Computed values

MS-B86bl gives Zr6PtSb2 (space group P-62m) (+3.6% biaxial strain in the (11-20) plane) a computed VBM–CBM gap of 0.0 eV. DFT (PBEsol) gives NiCo2Ge2 (space group R3m) (at 12 GPa) a computed VBM–CBM gap of 0.0 eV. hybrid DFT (HSE06) gives Li4RbCsCl6 (space group C2/m) a computed VBM–CBM gap of 6.5 eV. hybrid DFT (HSE06) gives BiCuTe (space group Pmn21) a computed VBM–CBM gap of 0.0 eV.